r²SCAN on r²SCAN+rVV10 geometries predicts that a freestanding (001)-oriented HfO2 thin film 6 cation layers thick, cut from the ferroelectric orthorhombic Pca2_1 phase (polar axis c, with 2 × (F⁻ added on the positive face and O replaced by F on the negative face) per 26 Å² cell, faces named by its polarization as cut) (remark: not checked against measurements) has an energy of the uncleaved crystal above the bulk monoclinic phase (space group P21/c) of 61.7 meV per cation.
r²SCAN+rVV10 predicts that a free-standing (100) film of 12 cation layers cut from tetragonal (P42/nmc) Hf0.5Zr0.5O2 (indexed on a 3.6 × 3.6 × 5.2 Å cell, Hf and Zr in alternate planes, bare) (remark: not checked against measurements) has an energy of the uncleaved crystal above the bulk monoclinic phase (space group P21/c) of 94.5 meV per cation.
one-shot HSE06 on r²SCAN+rVV10 orbitals and geometries predicts that a freestanding (011)-oriented ZrO2 thin film 8 cation layers thick, cut from the ferroelectric orthorhombic Pca2_1 phase (polar axis c, with 1 H2O taken up on each face per 38 Å² cell) (remark: not checked against measurements) has an energy of the uncleaved crystal above the bulk monoclinic phase (space group P21/c) of 62.4 meV per cation.